Task: estimate the optB88-vdW//rev-vdW-DF2 result for chd adsorbed on Rh(111) precovered with 1.9 (EtCp) per nm² (1.57 nm² cell, chd: 1,3-cyclohexadiene) (remark: the same calculation in rev-vdW-DF2 missed its lab check on clean surfaces; the clean surface's cell may differ in width).
Answer: change in adsorption energy from the clean surface (positive if weaker) 0.28 eV

Q: What does rev-vdW-DF2 give for COOH on Ru(0001) with 3.1 Me-amd nm⁻² preadsorbed (1.59 nm² cell, Me-amd: N,N'-dimethylacetamidinate) (remark: this method missed its lab check on clean surfaces; the clean surface's cell may differ in width)?
A: The change in adsorption energy from the clean surface (positive if weaker) is 0.20 eV.

Q: What does RPBE//rev-vdW-DF2 give for SiHCl2 on Si-terminated tetragonal MoSi2(112) with 8.1 preadsorbed Cl atoms per nm² (simulation cell of 1.24 nm² in the surface plane) (remark: the same calculation in rev-vdW-DF2 missed its lab check on clean surfaces; the surface itself rearranges; the layer rearranges into a lower form than its reference; an adsorbed state may be short-lived; the layer has a lower arrangement that the search missed; may include a further rebuilding of the surface)?
A: The change in adsorption energy from the clean surface (positive if weaker) is 2.49 eV.

Q: What does optB88-vdW//rev-vdW-DF2 give for Mo(PF3)6 on H-precovered Mo(110) (4.6 H/nm²) (simulation cell of 1.75 nm² in the surface plane) (remark: the same calculation in rev-vdW-DF2 missed its lab check on clean surfaces; a ligand is bound by another atom than usual; it binds differently on the clean surface)?
A: The change in adsorption energy from the clean surface (positive if weaker) is -0.26 eV.

Q: What does optB88-vdW//rev-vdW-DF2 give for SiH3CH3 on Ni/Si-terminated NiSi(111) with 1.3 iPr-amd nm⁻² preadsorbed (1.54 nm² cell, iPr-amd: N,N'-diisopropylacetamidinate) (remark: the same calculation in rev-vdW-DF2 missed its lab check on clean surfaces; an adsorbed state may be short-lived; the clean surface's cell may differ in width)?
A: The change in adsorption energy from the clean surface (positive if weaker) is -0.16 eV.

Q: What does RPBE//rev-vdW-DF2 give for HCOOH adsorbed on Ir(111) precovered with 3.1 acac per nm² (1.61 nm² cell, acac: acetylacetonate) (remark: the same calculation in rev-vdW-DF2 missed its lab check on clean surfaces; the layer rearranges into a lower form than its reference; the layer has a lower arrangement that the search missed; the search may have missed a lower arrangement of the layer; the clean surface's cell may differ in width; it binds differently on the clean surface)?
A: The change in adsorption energy from the clean surface (positive if weaker) is -0.25 eV.

Q: What does optB88-vdW//rev-vdW-DF2 give for Co(CH2CHCH2)(CO)3 adsorbed on Si-terminated CoSi2(111) precovered with 16.1 Si per nm² (1.49 nm² cell) (remark: the same calculation in rev-vdW-DF2 missed its lab check on clean surfaces; it binds differently on the clean surface)?
A: The change in adsorption energy from the clean surface (positive if weaker) is -0.36 eV.

Task: estimate the r2SCAN+rVV10//rev-vdW-DF2 result for Co(CH2CHCH2)(CO)3 adsorbed on Co/Si-terminated CoSi(100) precovered with 5.1 I per nm² (1.56 nm² cell) (remark: the same calculation in rev-vdW-DF2 missed its lab check on clean surfaces; the energy of spin polarization is rev-vdW-DF2's; an adsorbed state may be short-lived; the slab's lower magnetic state isn't used; it binds differently on the clean surface).
Answer: change in adsorption energy from the clean surface (positive if weaker) 1.90 eV

Q: What does optB88-vdW//rev-vdW-DF2 give for an AlH(CH3) surface species on the mixed Al–Sc termination of Al3Sc(111) with cyclopentadienyl (Cp) preadsorbed at an areal density of 3.0 nm⁻² (simulation cell of 2.03 nm² in the surface plane) (remark: the same calculation in rev-vdW-DF2 missed its lab check on clean surfaces; the surface itself rearranges; an adsorbed state may be short-lived; may include a further rebuilding of the surface; the clean surface's cell may differ in width)?
A: The change in adsorption energy from the clean surface (positive if weaker) is 0.08 eV.

Q: What does optB88-vdW//rev-vdW-DF2 give for SiH2I2(ads) on TaSi2(10-12) (Si-term., 7.9 CH3/nm² preadsorbed) (simulation cell of 1.53 nm² in the surface plane) (remark: the same calculation in rev-vdW-DF2 missed its lab check on clean surfaces; the surface itself rearranges; an adsorbed state may be short-lived; it may split as it lands; the layer has a lower arrangement that the search missed; it binds differently on the clean surface)?
A: The change in adsorption energy from the clean surface (positive if weaker) is 0.60 eV.

Q: What does r2SCAN+rVV10//rev-vdW-DF2 give for Si2H6/Si-terminated NbSi2(10-12) with an Cl precoverage of 9.1 nm⁻² (simulation cell of 1.53 nm² in the surface plane) (remark: the same calculation in rev-vdW-DF2 missed its lab check on clean surfaces; the surface itself rearranges; the layer rearranges into a lower form than its reference; an adsorbed state may be short-lived; it may split as it lands; the layer has a lower arrangement that the search missed; the search may have missed a lower arrangement of the layer; may include a further rebuilding of the surface; it binds differently on the clean surface)?
A: The change in adsorption energy from the clean surface (positive if weaker) is 0.69 eV.